Computed values

Formula; Space group; System; Functional; Mean lateral strain ε_lat [%]
alpha-cristobalite SiO2; P41212; +2% strain applied along the [110] axis; PBEsol; 0.259